Crystal & System & Method & Remark & Result \\
\hline
(0001) surface of β-Si₃N₄ bearing 6.0 OH and 6.0 NH per square nanometer & band of the bend of NH bonded to two Si (the higher in wavenumber of 2 such; 2 modes per cell) at the reacting site before the step O-H* + HfCl4 → O-HfCl3* + HCl, A_cell = 1.5 nm² & DFT-PBEsol & not checked against measurements & infrared intensity per cell for polarization perpendicular to the surface 30 km/mol \\
a-InGaZnO (In:Ga:Zn = 1:1:4) & O atom (bonded to 2 Ga and 1 Zn at 1.87 to 2.02 Å), quenched sample no. 6, free of defects & HSE06 on r2SCAN geometries & such values missed their lab check; a learned potential made the glass & electric quadrupole coupling constant C_Q of the O-17 nucleus 4.63 MHz \\